First-principles data

| compound | symmetry | system | functional | theoretical E_g [eV] | lab value |
|---|---|---|---|---|---|
| rock salt barium selenide | No. 225 | - | r²SCAN | 2.4 | band gap = 3.42 eV (NaCl type, single crystal, 2 K, indirect, X conduction band to Gamma valence band) |
| Y2InGaO6 | No. 146 | applied [1-100]–[0001] shear of +4.5% | HSE06@PBE | 4.5 | - |
| bismuth telluride (Bi2Te3) | No. 166 | +2% (0001) biaxial strain, out-of-plane dimension fixed | HSE03 | 0.4 | unstrained Bi2Te3 (R-3m): band gap = 0.15 eV (0 K) |
| hafnium diselenide (HfSe2) | No. 137 | - | LDA | 0.0 | HfSe2 (1T): band gap = 1.1 eV (indirect) |